O vacancy near the interface of amorphous HfO₂ on single-layer WS₂, at a depth of 6.1 Å in amorphous HfO₂ from interface 1, 3-fold coordinated by Hf by r²SCAN+rVV10 (remark: one site in one model; one charge is only metastable; includes a wider rearrangement of the stack; not converged with the cell's size; a lower structure may be missing; the same calculation in HSE06 missed its lab check) → thermodynamic charge transition level ε(+2/+1) relative to the valence band maximum of monolayer WS₂ 2.31 eV, thermodynamic charge transition level ε(+2/0) relative to the valence band maximum of monolayer WS₂ 2.37 eV